Computed values

According to RPBE, Ti at the Σ11 (332)[1-10] symmetric tilt grain boundary of fcc Cu (1 solute atom per 1.20 nm²) (remark: the same calculation in r2SCAN missed its lab check) has a segregation energy at the preferred site with respect to the substitutional position in bulk Cu (negative = exothermic) of -0.23 eV. According to r2SCAN, Pd at the Cu(111)/TiN(111) coincidence interface with Ti-terminated TiN (solute on the most compressed Cu site, one per 0.66 nm², 4:3 cell match, 30° rotation, TiN strain -2.4% and -2.4%) (remark: not checked against measurements; an idealized interface, with no sites tried inside the TiN) has an impurity segregation energy with respect to the substitutional position in bulk Cu (negative = attractive) of 0.00 eV.